1. Y3Mg2Pd3In [Amm2]: DFT-r2SCAN minimum Mg–Pd interatomic distance 2.69 Å, minimum Pd–In interatomic distance 2.79 Å, minimum Y–Pd interatomic distance 3.01 Å
2. rhombohedral Cu₂NiSn₃S₈ [R3̄m]: DFT-r2SCAN electron density-of-states effective mass 0.81 m0, effective density of states in the conduction band at 300 K 1.8e+19 cm^-3, energy separation to the next conduction band of the same spin 0.01 eV, hole effective mass 1.8 m0, hole DOS effective mass 2.8 m0, valence band effective density of states Nv at 300 K 1.2e+20 cm^-3
3. tetragonal ScCmO₄ [P4/mmm]: DFT-r2SCAN unscreened Drude ħω_p 2.78 eV, minimum unscreened ħω_p over polarizations 2.63 eV, lowest plasmon energy 8.28 eV, opaque-surface solar absorptance α_sol 69 %, visible light transmission (VLT) through a 10 nm film 64 %, width of the hyperbolic region 0.00 eV
4. tetragonal Sr₂Cu₄AlGe₃ [P4̄m2]: DFT-r2SCAN R(450 nm) 33 %, R(550 nm) 57 %, R(633 nm) 58 %, R(650 nm) 62 %
5. tetragonal CaMg₄Pt₂ [P4₂/mnm]: DFT-r2SCAN average volume per atom 21 Å³/atom
6. monoclinic CaY₂Ni₄In₂ [C2/m]: DFT-r2SCAN DOS at the Fermi level 0.61 per eV per atom
7. BePo [P63mc]: DFT-HSE06 calculated direct band gap 2.47 eV, calculated band gap with SOC 1.51 eV, calculated Eg^dir (with SOC) 1.61 eV
8. orthorhombic MgZrN₂ [Pnma]: DFT-r2SCAN elastic constant C44 132 GPa, elastic constant C55 36.1 GPa, elastic constant C66 127 GPa
9. tetragonal Ni₂PtCu₅ [I4/mmm]: DFT-r2SCAN ε1 at 633 nm -9.8, imaginary part of the dielectric function at 633 nm 18
10. Ni6Pt5 [P1]: DFT-r2SCAN D(EF) with spin-orbit interaction 0.81 per eV per atom, cohesive energy with SOC 4.91 eV per atom
11. hexagonal SrCo₆As₄ [P6̄m2]: DFT-r2SCAN DOS at the Fermi level 0.57 per eV per atom
12. orthorhombic rubidium trisulfide (Rb₂S₃) [Cmc2₁]: r2SCAN+rVV10 elastic constant C11 33.9 GPa, elastic constant C12 17.5 GPa, elastic constant C13 11.4 GPa, elastic constant C22 27.6 GPa, elastic constant C23 12.5 GPa, elastic constant C33 25.9 GPa
13. orthorhombic CsRb₂SrCl₅ [Immm]: r2SCAN+rVV10 average volume per atom 37 Å³/atom
14. stillwellite PrSiBO₅: DFT-r2SCAN (remark: 4f levels left out) distance to the convex hull 0.0 meV per atom, ρ 4.76 g/cm3
15. CaCoRu2B2 [Cmmm]: DFT-r2SCAN ΔHf -0.3 eV per atom
16. cubic TaNbCrRu [F4̄3m]: DFT-r2SCAN ΔHf -0.2 eV per atom
17. monoclinic NiSbTe [P2₁/c], 121Sb Mössbauer parameters: DFT-r2SCAN isomer shift at Sb nuclei (InSb standard) -2.01 mm/s, nuclear quadrupole coupling constant of antimony -10.98 mm/s, electric field gradient Vzz at Sb 25.0 ×10²¹ V/m², Sb quadrupolar asymmetry parameter ηQ 0.21
18. tetragonal La₂Pd₃PtZn₄ [P4̄m2]: DFT-r2SCAN plasma energy 4.25 eV, square root of the mean-square Fermi velocity 5.28 ×10⁵ m/s, ρλ 15.2 ×10⁻¹⁶ Ω m², minimum plasma frequency 3.63 eV, largest principal plasma frequency 4.53 eV, figure of merit ρλ along the optimal transport axis 13.3 ×10⁻¹⁶ Ω m²
19. TiCr3Ge2C2 [P3m1]: DFT-r2SCAN elastic constant C11 213 GPa, elastic constant C12 40.9 GPa, elastic constant C13 47.2 GPa, elastic constant C33 244 GPa, elastic constant C44 101 GPa, elastic constant C14 -3.9 GPa
20. tetragonal Sc₂PdIn₈ [P4/mmm]: DFT-r2SCAN (remark: metallic, and in good metals electrons carry most of the heat) bulk/shear modulus ratio 2.81, P-wave velocity VP 3.73 km s⁻¹, sound velocity vT (shear mode) 1.83 km s⁻¹, mean sound velocity vm 2.06 km s⁻¹, ΘD 218 K, minimum lattice thermal conductivity κ_min 0.52 W m⁻¹ K⁻¹
21. orthorhombic Ni₃VSe₂S₂ [Cmm2]: DFT-r2SCAN magnetization M 0.4 Bohr magnetons per atom
22. orthorhombic Tl₂BaUCl₈ [Pmmm]: r2SCAN+rVV10 hole eff. mass (a direction) 2.0 m0, hole eff. mass (b direction) 3.6 m0, hole effective mass along [001] 5.7 m0
23. C4H14Cl2N2OV [C2/c]: r2SCAN+rVV10 onset of opposite-spin states below the top of the valence band 1.88 eV, opposite-spin conduction band edge above the CBM 0.47 eV
24. CaY2Al6 [P6/mmm]: DFT-r2SCAN ρλ product along the least favorable axis 19.9 ×10⁻¹⁶ Ω m²